First-principles data

Formula  Symmetry  Theory  Result
Sc2Ni3Al  P6_3/mmc  r2SCAN  bare Drude plasma energy 3.60 eV; smallest principal Drude plasma energy ħω_p 3.06 eV; lowest plasmon frequency 14.17 eV; plasmonic quality factor −ε1/ε2 at 633 nm 0.27; fraction of incident sunlight absorbed by an opaque specimen 38 %; luminous transmittance of a 10 nm thick film 23 %
Ti2Mn2Ir2ZnAl  P-4m2  r2SCAN  3d-projected local density of states at the Fermi level per eV per titanium atom 0.99; 3d-projected local density of states at the Fermi level per eV per manganese atom 0.88; 5d-projected local density of states at the Fermi level per eV per iridium atom 0.34; 3d-projected local density of states at the Fermi level per eV per zinc atom 0.011; 3p-projected local density of states at the Fermi level per eV per aluminum atom 0.30
Rb2Y2US6  C2/m  r2SCAN+rVV10  U–S nearest-neighbor distance 2.71 Å; Y–S nearest-neighbor distance 2.74 Å; Rb–S nearest-neighbor distance 3.34 Å
Y3CuS  Pnma  r2SCAN  n(Y 4d) per atom summed over filled states 2.1; EF-referenced center of mass of the occupied Y 4d partial DOS -1.90 eV; n(Cu 3d) per atom summed over filled states 9.7; EF-referenced center of mass of the occupied Cu 3d partial DOS -3.18 eV; n(S 3p) per atom summed over filled states 4.6; EF-referenced center of mass of the occupied S 3p partial DOS -5.13 eV